DFT results

1. Fe3NiP2 (Pmc21): r²SCAN saturation magnetisation μ_0M_s 0.73 T, spin polarization P at the Fermi energy -60 %
2. KCo5S8 (C2/m): r²SCAN Eg (r2SCAN, no SOC) 0.49 eV
3. tetragonal Hf4Mn3Ru (P4/mmm, tetragonal): r²SCAN unscreened plasma energy of the conduction electrons 3.46 eV, lowest unscreened intraband plasma energy over electric-field directions 2.72 eV, energy of the lowest plasmon mode 15.51 eV, fraction of incident sunlight absorbed by an opaque specimen 46 %, daylight transmittance of a 10 nm film 23 %, spectral width of the hyperbolic regime 0.00 eV
4. hexagonal Al3RuSc3Si2 (P-62m, hexagonal): r²SCAN ε2 at 0.5 eV excluding the intraband (Drude) term 21, ε2 at 0.75 eV excluding the intraband (Drude) term 21, ε2 at 1 eV excluding the intraband (Drude) term 27, ε2 at 1.25 eV excluding the intraband (Drude) term 23, ε2 at 1.5 eV excluding the intraband (Drude) term 20, ε2 at 2 eV excluding the intraband (Drude) term 21